DFT results

otherwise hydrogen-terminated Si(111) surface, band of the bend of SiH bonded to three Si (2 modes per cell) at the reacting site after the step BH3(g) → BH2* + H* (at two neighbouring top atoms (bare Si and bare Si)), cell area 1.2 nm² | r2SCAN+rVV10 (remark: the product may have lower forms) | position of the band's lowest-lying mode in the harmonic approximation 626 cm⁻¹ | harmonic wavenumber of the highest mode in the band 635 cm⁻¹
amorphous Si3N4 with 4.3 F and 4.3 NH per nm², band of the N-H stretch of hydrogen-bonded NH bonded to two Si (2 modes per cell), cell area 1.2 nm² | r2SCAN+rVV10 (remark: such values missed their lab check in r2SCAN+rVV10; one small patch, and a learned potential made the glass) | position of the band's lowest-lying mode in the harmonic approximation 3507 cm⁻¹ | harmonic wavenumber of the highest mode in the band 3534 cm⁻¹